Calculated properties

r2SCAN ΔSCF on HSE06 geometries run on nitrided SiO2 on Si(001), Si atom (bonded to 1 N at 1.63 Å and 3 O at 1.64 to 1.67 Å; 1.6 Å from the defect's centre; 2.2 Å into the amorphous SiO2 from the interface) at an N dangling bond (backed by two Si) (charge -1; 1.8 Å into the amorphous SiO2 from the interface) in a stack (remark: atoms' shifts narrowly missed their lab check; one small model of the interface; the frozen core made Si's shifts 12% too large in test molecules; includes this model's interface dipole) finished: Si 2p CLS vs. the average BE inside defect-free Si = 1.84 eV
PBEsol ΔSCF on HSE06 geometries run on Si3N4 on the polar faces of GaN, Si atom (bonded to 1 H at 1.47 Å and 3 N at 1.69 to 1.74 Å; 5.1 Å into the amorphous Si3N4 from the interface at the N face (000-1) of GaN) in a stack (remark: atoms' shifts narrowly missed their lab check; one small model of the interface; the frozen core made Si's shifts 12% too large in test molecules) finished: ΔBE(Si 2p) vs. the amorphous Si3N4 interior mean = -0.66 eV, Si 2p binding-energy shift in the initial-state approximation, referenced to the mean line inside the amorphous Si3N4 layer = -0.72 eV, Si 2p final-state shift vs. the mean BE inside the a-Si3N4 layer = 0.06 eV